crystal; space group; theory; result
La3BiTe2 (lanthanum bismuth telluride); P-3m1, no. 164; r2SCAN+rVV10; "plasma energy ħω_p 3.65 eV; root mean square (RMS) electron velocity on the Fermi surface 5.78 ×10⁵ m/s; λ × ρ0 22.2 ×10⁻¹⁶ Ω m²; minimum plasma energy ħω_p 3.37 eV; largest principal plasma frequency 3.78 eV; ρλ along the most favorable axis 20.5 ×10⁻¹⁶ Ω m²"
Ba2AgAl; R3m; r2SCAN+rVV10; "plasma energy ħω_p 2.37 eV; root mean square (RMS) electron velocity on the Fermi surface 4.05 ×10⁵ m/s; λ × ρ0 38.6 ×10⁻¹⁶ Ω m²; minimum plasma energy ħω_p 2.20 eV; largest principal plasma frequency 2.45 eV; ρλ along the most favorable axis 37.2 ×10⁻¹⁶ Ω m²"
Pd5Te2 (palladium telluride); C2/c, no. 15; r²SCAN; "plasma energy ħω_p 3.22 eV; root mean square (RMS) electron velocity on the Fermi surface 3.68 ×10⁵ m/s; λ × ρ0 18.7 ×10⁻¹⁶ Ω m²; minimum plasma energy ħω_p 2.72 eV; largest principal plasma frequency 3.63 eV; ρλ along the most favorable axis 14.9 ×10⁻¹⁶ Ω m²"
PrO; Fm-3m; r²SCAN; "plasma energy ħω_p 7.54 eV; root mean square (RMS) electron velocity on the Fermi surface 9.65 ×10⁵ m/s; λ × ρ0 8.55 ×10⁻¹⁶ Ω m²"
intermetallic CoCu7; Fm-3m, no. 225; r²SCAN; "plasma energy ħω_p 5.13 eV; root mean square (RMS) electron velocity on the Fermi surface 5.91 ×10⁵ m/s; λ × ρ0 11.8 ×10⁻¹⁶ Ω m²"
intermetallic Hf2Ni2Cu; P4/mbm, no. 127; r²SCAN; "plasma energy ħω_p 4.33 eV; root mean square (RMS) electron velocity on the Fermi surface 4.18 ×10⁵ m/s; λ × ρ0 11.6 ×10⁻¹⁶ Ω m²; minimum plasma energy ħω_p 3.80 eV; largest principal plasma frequency 5.23 eV; ρλ along the most favorable axis 8.13 ×10⁻¹⁶ Ω m²"
Sr4ZnIr3O12 (strontium zinc iridium oxide); P-1, no. 2; r²SCAN; "plasma energy ħω_p 0.88 eV; root mean square (RMS) electron velocity on the Fermi surface 1.63 ×10⁵ m/s; λ × ρ0 113 ×10⁻¹⁶ Ω m²; minimum plasma energy ħω_p 0.66 eV; largest principal plasma frequency 1.17 eV; ρλ along the most favorable axis 76.3 ×10⁻¹⁶ Ω m²"
intermetallic AgSn; Cmcm, no. 63; r²SCAN; "plasma energy ħω_p 7.49 eV; root mean square (RMS) electron velocity on the Fermi surface 11.7 ×10⁵ m/s; λ × ρ0 10.6 ×10⁻¹⁶ Ω m²; minimum plasma energy ħω_p 7.17 eV; largest principal plasma frequency 8.01 eV; ρλ along the most favorable axis 9.57 ×10⁻¹⁶ Ω m²"